transition-state theory on r²SCAN+rVV10 (no better than guessing on published processes) run on bare Mo(110) versus amorphous Si3N4 with 4.3 NH2 and 4.3 NH per nm², initial uptake of tricarbonyl(cycloheptatriene)molybdenum after the inhibitor (dimethylamino)trimethylsilane (100 Pa; a full layer wherever it stays), precursor at 10 Pa (remark: this method missed its lab check on sticking probabilities; first steps on ideal surfaces, not a film's selectivity; one patch of a glass that a learned potential made; the slab has a lower form; this approach missed its lab check on selectivity; uptake on Mo(110) is rough) finished: log10 of the uptake rate ratio of Mo(110) to Si3N4 at 150 °C = 9.3, log10 of the uptake rate ratio of Mo(110) to Si3N4 at 250 °C = 7.1, log10 of the uptake rate ratio of Mo(110) to Si3N4 at 350 °C = 5.6